{"compound": "Rb2S(111) (Fm-3m) grown on Cu2O(111) (Pn-3m)", "method": "r²SCAN+rVV10 with HSE06 band edges", "valence band offset of the film with respect to the substrate [eV]": 0.454, "conduction band offset of the film with respect to the substrate [eV]": 1.46}
{"compound": "Sr3SiO(010) (Pnma) grown on Sr2Si(100) (Pnma)", "method": "r²SCAN+rVV10 with HSE06 band edges", "valence band offset of the film with respect to the substrate [eV]": 0.610, "conduction band offset of the film with respect to the substrate [eV]": 0.502}